When a neutral P vacancy in SnPN3 (Amm2) (30-atom cell) is calculated with DFT-PBE, the mean outward shift of the defect site's first shell of neighbours is 0.185 Å and the largest shift of a host atom is 0.402 Å.
We ran HSE06@PBE on AlSb (F-43m) and found that its theoretical band gap is 1.75 eV. When it is measured, the band gap is 1.58 eV (sphalerite, 300 K, indirect).
When the (1 0 0) surface of Hf1 O4 Sn1 (No. 12) (5.3 Å slab) is calculated with DFT-PBE, the ionization energy is 6.00 eV.
We ran DFT-PBE on V_Hf^{×} (site 2 of 3) in Hf5 N6 Zr1 (No. 164) (cell size N_atoms = 36) and found that its mean outward shift of the defect site's first shell of neighbours is 0.078 Å and its largest shift of a host atom is 0.080 Å.
We ran DFT-PBEsol on N2 Ti1 Zr1 (No. 10) and found that its lattice constant a is 5.373 Å, its lattice constant b is 3.105 Å, its lattice constant c is 10.30 Å and its β of the conventional cell is 99.95 °.
When the (11-20) surface of Cd1 Mg1 S2 (No. 156) (10.2 Å slab) is calculated with r²SCAN+rVV10, the ionization energy is 6.49 eV.
When Cu1 In1 S1 Se1 (No. 156) is calculated with PW91, the density of states within about 0.4 eV of the Fermi level is 0.187 states/eV per atom.
We ran DFT-PBEsol on Li2MnFeO4 (Pmm2) and found that its density of states within about 0.4 eV of the Fermi level is 0.452 states/eV per atom, its spin polarisation near the Fermi level is -62.02 % and its largest spin moment on one atom is 2.687 μB.
When the (0 1 0) surface of Ag4 Se1 Te1 (No. 7) (4.3 Å slab) is calculated with DFT-PBEsol, the electron affinity is 3.66 eV.
When the (110) surface of ZnSnSb2 (I-42d) (8.9 Å film) is calculated with MACE-MPA-0 (machine-learned potential), the surface energy is 0.37 J/m².
When AlInGa4As6 (C222) is calculated with DFT-PBE, the mean distance from Al to its 4 nearest neighbours is 2.480 Å.
When the (10-10) surface of wurtzite LiI (7.9 Å slab) is calculated with PBE+D3(BJ), the electron affinity is 2.14 eV. In experiments on LiI (Fm-3m), the electron affinity is 1.4 eV.
When the (1 1 0) surface of Co1 Ti1 (No. 221) (10.4 Å slab) is calculated with DFT (LDA) (remark: doubtful), the density of states within about 0.2 eV of the Fermi level is 0.918 states/eV per atom and the largest spin moment on one atom is 0.000 μB.
We ran DFT-PBE on rock-salt LaP (Fm-3m) and found that its lattice constant a is 6.049 Å, its density is 5.097 g/cm³, its mean distance to the nearest neighbour is 3.025 Å and its mean distance from P to its 6 nearest neighbours is 3.025 Å. When it is measured, a = 6.035 Å (B1) and the density is 5.18 g/cm³ (cubic).
We ran DFT-PBE on the (1 1 1) surface of Si (H-capped slab of thickness 6.3 Å) and found that its distance between the film's outermost nuclei other than H is 3.882 Å and its shortest distance between two atoms other than H is 2.358 Å.
When Co incorporated on the Na sublattice in NaLi7O4 (#215) (1/4 substitution) is calculated with DFT-PBE, the lattice constant a is 4.767 Å, the mean distance from the doped site to its 10 nearest neighbours is 2.240 Å and the change in volume per atom is -0.946 %.
When MgInAlO4 (R3m) is calculated with revPBE, the theoretical widest gap near the Fermi level is 2.515 eV and the theoretical gap between filled and empty levels is 2.515 eV.
We ran SevenNet-l3i5 (machine-learned potential) on Al2 In1 O6 Sc1 (No. 14) and found that its volume is 11.3 Å³ per atom.
We ran DFT-PBEsol on the (1 0 0) surface of Ga1 In1 Te5 (No. 82) (7.9 Å slab) and found that its theoretical band gap is 1.18 eV.
When Br1 Cl5 Cs1 Rb1 Tl2 (No. 44) is calculated with DFT-PBEsol (remark: doubtful: the cell and its end members may not have kept one structure), the energy of mixing from Cs2Tl2BrCl5 and Rb2Tl2BrCl5 in the I4mm structure is 0.064 meV/atom.
We ran SevenNet-0 (machine-learned potential) on Zr_Hg^{×} (site 1 of 2) in Hg6 Sc1 Zr1 (No. 187) (24-atom simulation cell, with respect to the elemental phases) and found that its formation energy is -0.15 eV.
When the (1 0 0) surface of Au1 Zr2 (No. 139) (9.9 Å slab) is calculated with DFT-r2SCAN, the surface energy is 1.89 J/m².
When the (0 1 0) surface of Pb1 S1 Sn1 Te1 (No. 8) (4.4 Å slab) is calculated with DFT-PBE, the ionization energy is 4.71 eV.
When Fe_Cu (next to 1 Au, 1 Cu and 6 Sn) in Au1 Cu3 Sn4 (No. 164) (1 out of 12) is calculated with DFT-PBEsol, the density of states within about 0.4 eV of the Fermi level is 0.383 states/eV per atom, the spin polarisation near the Fermi level is -14.52 %, the net spin moment of the cell is 1.208 μB and the largest spin moment on one atom is 1.377 μB.
When N_O (site 3 of 6) in O9 Pb3 Ti2 Zr1 (No. 25) (1 out of 18) is calculated with DFT-HSE06, the theoretical gap between filled and empty levels is 1.277 eV.
We ran PW91 on Ba2 Hf1 O6 Zr1 (No. 123) and found that its elastic constant C44 is 91.89 GPa.
When Ni_Co in Co2 Hf1 Si2 (No. 139) (1 out of 10) is calculated with DFT (LDA), the density of states within about 0.4 eV of the Fermi level is 0.575 states/eV per atom.
When FeB-type TiSi (No. 62) is calculated with DFT-r2SCAN, the volume is 14.7 Å³ per atom.
When the (1 0 0) surface of Pd1 Si2 Ti1 (No. 31) (5.9 Å slab) is calculated with DFT-PBEsol, the density of states within about 0.2 eV of the Fermi level is 0.664 states/eV per atom.
When a sheet of BiSbTe3 (P21/m) (1 layer) is calculated with HSE06@PBE, the ionization energy is 5.29 eV.
When C1 Ge3 Si2 (No. 44) is calculated with GFN1-xTB (tight binding), the density of states within about 0.4 eV of the Fermi level is 0.074 states/eV per atom.
We ran rev-vdW-DF2 on a sheet of Mg1 O2 Pb1 (No. 99) (2L) (remark: doubtful) and found that its electron affinity is 2.52 eV.